DFT results

Crystal & Case & Method & Remark & Result \\
\hline
single Ge dopant replacing a host atom 0.3 Å under the Ru(101̄1) surface & - & BEEF-vdW on rescaled rev-vdW-DF2 geometries & the same calculation in rev-vdW-DF2 missed its lab check on pure metals & reaction energy ΔE for host + Ge(s) → Ge-substituted host + Ru(s) -1.34 eV; segregation energy relative to the equivalent site 4.4 Å below the surface (negative if this site is favored) -1.54 eV \\
chlorine substituted for one silicon atom 2.6 Å beneath the silicon-terminated (011) surface of RhSi with the MnP-type structure & indices refer to a cell with b < a < c & RPBE on rescaled rev-vdW-DF2 geometries & the same calculation in rev-vdW-DF2 missed its lab check on pure metals & reaction energy for substituting Cl for Si, consuming HCl(g) and yielding ½ H₂(g) and Si(s) 4.57 eV; segregation energy relative to the equivalent site 4.2 Å below the surface (negative if this site is favored) 0.59 eV \\
one Nb-for-Si substitution 2.5 Å deep in tetragonal MoSi₂(112) with Si termination & - & RPBE on rescaled rev-vdW-DF2 geometries & the same calculation in rev-vdW-DF2 missed its lab check on pure metals & reaction energy ΔE for host + Nb(s) → Nb-substituted host + Si(s) 1.28 eV; segregation energy relative to the equivalent site 4.4 Å below the surface (negative if this site is favored) -0.26 eV \\
single N dopant replacing a host atom 2.5 Å under the Mo(111) surface & N does not stay on-site when relaxed & r²SCAN+rVV10 on rescaled rev-vdW-DF2 geometries & the same calculation in rev-vdW-DF2 missed its lab check on pure metals; metastable, as a structure with a displaced host atom lies lower & E_form(N_Mo) with respect to NH₃(g) − 3/2 H₂(g) and solid Mo 2.48 eV; segregation energy relative to the equivalent site 5.2 Å below the surface (negative if this site is favored) -0.27 eV \\
I in place of one Al atom 4.0 Å below the Al-terminated Al3Ti(110) surface & - & rev-vdW-DF2 & this method missed its lab check on pure metals & reaction energy for substituting I for Al, consuming HI(g) and yielding ½ H₂(g) and Al(s) 2.04 eV \\
Ge in place of one Si atom in the top plane of the Si-terminated ZrSi2(021) surface & axes c < a < b & BEEF-vdW on rescaled rev-vdW-DF2 geometries & the same calculation in rev-vdW-DF2 missed its lab check on pure metals & reaction energy ΔE for host + Ge(s) → Ge-substituted host + Si(s) -0.32 eV; segregation energy relative to the equivalent site 5.6 Å below the surface (negative if this site is favored) -0.57 eV \\
O_Co in FM Co(0001) (site depth 1.9 Å) & O does not stay on-site when relaxed & BEEF-vdW on rescaled rev-vdW-DF2 geometries & the same calculation in rev-vdW-DF2 missed its lab check on pure metals; metastable, as the impurity lies over 1 eV lower away from the site & substitutional formation energy (O from H₂O(g) − H₂(g), Co to ferromagnetic solid Co) 3.27 eV; segregation energy relative to the equivalent site 4.0 Å below the surface (negative if this site is favored) 0.11 eV \\
Cl_Si in NiSi(111) (Ni/Si-terminated, site depth 4.9 Å) & indices refer to a cell with b < a < c & rev-vdW-DF2 & this method missed its lab check on pure metals & reaction energy for substituting Cl for Si, consuming HCl(g) and yielding ½ H₂(g) and Si(s) 2.92 eV \\
single S dopant replacing a host atom 1.9 Å under the Pd(100) surface & S does not stay on-site when relaxed & rev-vdW-DF2 & this method missed its lab check on pure metals & ΔE for host + H₂S(g) → host with S replacing one Pd + H₂(g) + Pd(s) -0.51 eV; segregation energy relative to the equivalent site 3.9 Å below the surface (negative if this site is favored) -0.40 eV \\
Zr_Ir in IrAl(110) (Al/Ir-terminated, site depth 4.4 Å) & - & BEEF-vdW on rescaled rev-vdW-DF2 geometries & the same calculation in rev-vdW-DF2 missed its lab check on pure metals & reaction energy ΔE for host + Zr(s) → Zr-substituted host + Ir(s) 2.19 eV \\
germanium replacing one tantalum atom 0.6 Å below the nitrogen-terminated (101̄1) face of ε-phase TaN & Ge does not stay on-site when relaxed & RPBE on rescaled rev-vdW-DF2 geometries & the same calculation in rev-vdW-DF2 missed its lab check on pure metals & reaction energy ΔE for host + Ge(s) → Ge-substituted host + Ta(s) 1.34 eV \\
Ge_Ni in FM Ni(100) (site depth 1.7 Å) & - & BEEF-vdW on rescaled rev-vdW-DF2 geometries & the same calculation in rev-vdW-DF2 missed its lab check on pure metals & Ge-for-Ni substitutional energy E_subst (reference states: pure solid Ge, pure ferromagnetic solid Ni) -0.74 eV; segregation energy relative to the equivalent site 5.2 Å below the surface (negative if this site is favored) 0.08 eV \\
one Sb atom filling a single Al vacancy 2.2 Å beneath the Al/Rh-terminated (110) facet of RhAl & - & rev-vdW-DF2 & this method missed its lab check on pure metals & E_form(Sb_Al) with respect to SbH₃(g) − 3/2 H₂(g) and solid Al 0.80 eV; segregation energy relative to the equivalent site 4.3 Å below the surface (negative if this site is favored) -0.54 eV \\
Ru in place of one Si atom 2.5 Å below the Si-terminated tetragonal WSi2(112) surface & - & RPBE on rescaled rev-vdW-DF2 geometries & the same calculation in rev-vdW-DF2 missed its lab check on pure metals & reaction energy ΔE for host + Ru(s) → Ru-substituted host + Si(s) 1.75 eV; segregation energy relative to the equivalent site 4.4 Å below the surface (negative if this site is favored) -0.53 eV \\
Al/Co-terminated CoAl(110) with one outermost Al atom replaced by Ga & - & rev-vdW-DF2 & this method missed its lab check on pure metals & E_form(Ga_Al) with respect to GaH₃(g) − 3/2 H₂(g) and solid Al -1.32 eV; segregation energy relative to the equivalent site 4.1 Å below the surface (negative if this site is favored) -0.47 eV \\
one Ti atom filling a single Al vacancy 2.1 Å beneath the Al/Ru-terminated (110) facet of RuAl & - & BEEF-vdW on rescaled rev-vdW-DF2 geometries & the same calculation in rev-vdW-DF2 missed its lab check on pure metals & reaction energy ΔE for host + Ti(s) → Ti-substituted host + Al(s) -0.58 eV; segregation energy relative to the equivalent site 4.2 Å below the surface (negative if this site is favored) -0.04 eV \\
one C atom replacing one Si atom 0.4 Å under the Si-terminated (101̄2) face of TaSi₂ & C does not stay on-site when relaxed & r²SCAN+rVV10 on rescaled rev-vdW-DF2 geometries & the same calculation in rev-vdW-DF2 missed its lab check on pure metals & formation energy of substitutional C at the Si site with respect to CH₄(g) − 2 H₂(g) and Si(s) 3.38 eV; segregation energy relative to the equivalent site 4.2 Å below the surface (negative if this site is favored) -1.13 eV \\
(100) face of rhodium with one boron atom incorporated substitutionally in its first atomic layer & B does not stay on-site when relaxed & BEEF-vdW on rescaled rev-vdW-DF2 geometries & the same calculation in rev-vdW-DF2 missed its lab check on pure metals & E_form(B_Rh) with respect to BH₃(g) − 3/2 H₂(g) and solid Rh -0.95 eV; segregation energy relative to the equivalent site 3.7 Å below the surface (negative if this site is favored) -1.28 eV \\
Ni_Sc in Al₃Sc(111) (Al/Sc-terminated, site depth 4.9 Å) & - & BEEF-vdW on rescaled rev-vdW-DF2 geometries & the same calculation in rev-vdW-DF2 missed its lab check on pure metals & substitutional defect formation energy E_f (μ_Ni from ferromagnetic bulk Ni, μ_Sc from bulk Sc) 1.86 eV \\
W at an Nb site in a-Ni₆₀Nb₄₀ & site-averaged & PBEsol on r²SCAN geometries & not checked against measurements; a learned potential made the glass; only 2 sites gave a value & E_sub (vs. bulk W and bulk Nb) 0.59 eV \\
one Ti atom replacing one Si atom 1.4 Å under the Si-terminated (111) face of NiSi₂ & - & RPBE on rescaled rev-vdW-DF2 geometries & the same calculation in rev-vdW-DF2 missed its lab check on pure metals & reaction energy ΔE for host + Ti(s) → Ti-substituted host + Si(s) -0.14 eV; segregation energy relative to the equivalent site 4.6 Å below the surface (negative if this site is favored) 0.37 eV \\
W in place of one Si atom in the top plane of the Si-terminated Mo3Si(110) surface & - & BEEF-vdW on rescaled rev-vdW-DF2 geometries & the same calculation in rev-vdW-DF2 missed its lab check on pure metals & reaction energy ΔE for host + W(s) → W-substituted host + Si(s) 3.06 eV; segregation energy relative to the equivalent site 3.2 Å below the surface (negative if this site is favored) 0.95 eV \\
I_Ni in NiAl(110) (Al/Ni-terminated, site depth 4.2 Å) & - & rev-vdW-DF2 & this method missed its lab check on pure metals & energy to replace nickel with iodine, using ferromagnetic solid nickel and gas-phase HI minus ½ H₂ as reservoirs 5.94 eV \\
Al in place of one Ti atom 4.2 Å below the TiN(100) surface & - & rev-vdW-DF2 & this method missed its lab check on pure metals & reaction energy ΔE for host + Al(s) → Al-substituted host + Ti(s) 1.64 eV \\